harmonic transition-state theory on r2SCAN+rVV10//rev-vdW-DF2 predicts that the reaction Ru(tmm)(CO)2* → Ru(CO)2* + tmm* on Ru(0001) (tmm: trimethylenemethane) (remark: the same calculation in rev-vdW-DF2 missed its lab check on barriers; the saddle has no imaginary mode on a rigid slab) has a decadic logarithm of the forward rate coefficient in s⁻¹ at 200 °C of 7.9, a decadic logarithm of the forward rate coefficient in s⁻¹ at 300 °C of 8.7, a decadic logarithm of the forward rate coefficient in s⁻¹ at 400 °C of 9.3 and a log10 kb (s⁻¹ per site, unit coverages) at 300 °C of 4.5.
harmonic transition-state theory on optB88-vdW//rev-vdW-DF2 predicts that the elementary step CHCHCHCHCH* + * → CHCHCCHCH* + H* on Mo(110) (remark: the same calculation in rev-vdW-DF2 missed its lab check on barriers) has a decadic logarithm of the forward rate coefficient in s⁻¹ at 200 °C of 9.9, a decadic logarithm of the forward rate coefficient in s⁻¹ at 300 °C of 10.5, a decadic logarithm of the forward rate coefficient in s⁻¹ at 400 °C of 11.0 and a log10 kb (s⁻¹ per site, unit coverages) at 300 °C of 5.3.